compound, case, theory, remark, "common logarithm of the forward reaction rate coefficient (per second, from the adsorbed state) at 250 °C"
amorphous Al2O3 surface with an OH density of 7.2 nm⁻², "reaction GaCl3 → GaCl2* + Cl*, A = 1.11 nm², P = 10 Pa", transition-state theory on rev-vdW-DF2//r2SCAN+rVV10, this method missed its lab check on sticking probabilities; a higher saddle may lie on the way; includes a surface proton's move; one patch of a glass that a learned potential made; other bonds change too; the slab has a lower form, 7.9
pristine Ru(0001), "reaction BuNH2 → C4H10N* + H* (by N-H scission; BuNH2 = butylamine), A = 1.01 nm², P = 10 Pa", transition-state theory on rev-vdW-DF2//r2SCAN+rVV10, this method missed its lab check on sticking probabilities; with estimated vibrations, 2.6